Computed values

Crystal  Space group  System  Functional  Remark  Result
ordered Sn0.375Ge0.375Si0.25  Pmm2, #25  uniaxially strained by +1% along [010]  PET-OMAD-S (machine-learned potential)  -  E_strain 0.606 meV per atom; uniaxial stress (+ tensile, − compressive) 0.738 GPa
LaScO3  P3m1, #156  -  WC  -  hole conductivity effective mass (directional harmonic mean) 1.980 m0
Zr2Mo5CrN8  P2/m, #10  under an applied pressure of 6 GPa  MACE-MPA-0 (machine-learned potential)  -  mean atomic volume 10.3 Å³ per atom
Hf4SSeTe6  -  two-dimensional structure  PBE+D3(BJ)  -  D(E) averaged from about 0.2 eV below to about 0.2 eV above EF 0.203 states/eV per atom
ZrGeSi4N8  Pm  -  PBE  -  electron effective mass m* 0.73 m0
CuIn  Pm-3m  -  r²SCAN  -  mean atomic volume 17.0 Å³ per atom
NaV6O15  Cm, #8  -  r²SCAN  -  largest single-site spin moment (m_max) 0.470 μB
CaMn2PAs  I4mm, #107  -  MACE-MPA-0 (machine-learned potential)  doubtful: it relaxed to a cell whose proportions differ from the given one's by over 8%  lowest Γ-point phonon frequency excluding acoustic modes (imaginary reported as negative) 143.2 cm^-1